crystal & symmetry & system & functional & remark & total magnetic moment per atom [μB/atom] & experiment \\
\hline
Ni4MgO6 & Cmcm, #63 & - & DFT (r2SCAN) & - & 0.5 & - \\
Zn2Ni5B2As & P4/mbm, #127 & - & DFT (PBE) & - & 0.0 & - \\
Ca2AsVO6 & I4/m & on the lattice of Ca2SbVO6 & DFT-LDA & - & 0.2 & - \\
Al3ScCu2O8 & R-3m, #166 & - & DFT (PBEsol) & - & 0.1 & - \\
FeLiCs2F6 & P-3m1, #164 & - & DFT (PBE) & - & 0.5 & - \\
ReTiS2Se2 & P-6m2, #187 & - & vdW-DF & - & 0.1 & - \\
Co2Fe & P-3m1, #164 & - & MS2 & - & 2.0 & - \\
cubic GaMo4Se8 & - & +1.6% biaxial strain parallel to (001), zero out-of-plane strain & DFT-LDA & doubtful: the smearing may have much effect on the result & 0.0 & - \\
double perovskite RuLa2LiO6 & - & - & PW91 & - & 0.3 & - \\
Co2RhFe3 & Pmma, #51 & +1.6% uniaxial deformation along [001], cell otherwise fixed & DFT (PBE) & - & 2.2 & - \\
PbCaVO4 & I4mm & - & DFT (PBE) & - & 0.1 & - \\
beta-Cu2P2O7 & C2/m, #12 & - & LDA+U & - & 0.2 & - \\
NbFeNaO4 & P4322, #95 & - & PBE+U & - & 0.0 & - \\
CoFe & P-6m2 & -0.5% biaxial strain in the (0001) plane & DFT (r2SCAN) & - & 2.3 & unstrained CoFe (Pm-3m): saturation moment per atom 2.5 μB (0 K) \\
VAgGe2O6 & C2/c, #15 & - & DFT (r2SCAN) & - & 0.2 & - \\
FeBiLa2O6 & R-3, #148 & - & DFT-LDA & - & 0.5 & - \\